According to PBEsol, La/Ta co-substituted Pca2₁ ZrO2 (La on 6.25% of cation sites, Ta on 6.25% of cation sites) (fully relaxed, one Zr28La2Ta2O64 SQS, lowest unconstrained polarization switching pathway found for 32 f.u.) (remark: not checked against measurements; its saddle is one of uniform reversal) has a switching barrier of 23.2 meV per formula unit.